Simulation summary

Q: What does transition-state theory on HSE06-D3(BJ)//r2SCAN+rVV10 give for (2,4-dimethylpentadienyl)(ethylcyclopentadienyl)ruthenium adsorbed on a full inhibitor layer of butylphosphonic acid (bound by BuPO3H2 + OH* → PC4H10O3* + H2O; 3.4 per nm²), less one molecule per cell, on amorphous SiO2 film surface with an areal OH density of 4.1/nm² (1.45 nm² slab cell, gas phase at 10 Pa) (remark: not checked against measurements; one patch of a glass that a learned potential made; the slab has a lower form; with estimated vibrations)?
A: The lg θeq for molecular adsorption at 250 °C, with no reactions considered is -6.3.